Calculated properties

## Sc2MgHf [P4/mmm]
Eliashberg theory (on r2SCAN's linear response, with PBEsol's spin-orbit correction) results
Sommerfeld coefficient γ (r2SCAN, SOC-corrected where applicable): 11.77 mJ/(mol K²)
anisotropic Eliashberg Tc with the r2SCAN functional (incl. SOC correction, if any): 1.2 K
λe-ph: 0.45
r2SCAN-based isotropic Migdal–Eliashberg critical temperature corrected for spin-orbit interaction where applicable: 0.6 K
r2SCAN pairing gap variation over the Fermi surface, with spin-orbit correction if any: 147 %
r2SCAN London penetration depth λL in the clean limit, including any SOC correction: 84 nm

## Sc2CSb [P63/mmc]
r²SCAN results
magnetic moment: 0.00 μB per atom

## Ag2SiS3 [Cc]
DD-RSH-CAM with spin-orbit coupling results
computed energy gap: 3.03 eV

## Sc2Zr3N4 [P-3m1], wavelength: 633, thickness: 10
PBEsol results
colour coordinate b*: 18
chroma C*: 20
integrated solar absorptance A_sol of an optically flat surface: 46 %
luminous transmittance in daylight (10 nm film): 55 %
width of the hyperbolic energy window: 0.00 eV
ΔR between polarizations at 633 nm: 22 points

## Li2HfP2 [P-3m1], start: HSE06
G₀W₀@HSE06 results
min. Eg^dir (G0W0, HSE06 start): 1.55 eV
G0W0 offset of the lowest direct gap above the band gap (HSE06 starting point): 1.19 eV

## Mg4MnSe5 [I-4]
r2SCAN+rVV10 results
remark: the magnetic order is undecided
max. atomic moment: 4.32 μB
volume magnetization μ0M: 0.00 T
energy advantage of parallel spin alignment over the best alternative arrangement: 0.0 meV per magnetic atom

## Ni7Be [Fm-3m]
r²SCAN results
max. atomic moment: 0.78 μB
volume magnetization μ0M: 0.60 T
absolute spin polarisation at the Fermi level: 63 %
energy advantage of parallel spin alignment over the best alternative arrangement: 45 meV per magnetic atom

## MnFe3Al4 [P4/mmm]
r²SCAN results
ρ: 5.26 g/cc
energy relative to competing phases: 6 meV/atom
cohesive energy: 4.21 eV atom⁻¹
D(EF): 0.40 per eV per atom